First-principles data

Compound & System & Functional & Remark & Silicon-iodine distance in the transition-state geometry, for the bond that forms [Å] & Oxygen-hydrogen distance in the transition-state geometry, for the bond that forms [Å] & I-H separation at the saddle point (bond broken in the reaction) [Å] & Si-O separation at the saddle point (bond broken in the reaction) [Å] & Lower-bound estimate of the imaginary harmonic frequency at the transition state [cm⁻¹] \\
\hline
α-quartz SiO2(0001) with 9.7 geminal silanols per nm² & etch step (*O)2Si(OH)2 + HI(g) → (*O)2SiI(OH) + H2O(g) (HI replacing OH), 1.44 nm² cell & r²SCAN+rVV10 & the saddle covers only a later part of the step & 2.57 & 0.97 & 2.63 & 2.41 & 75 \\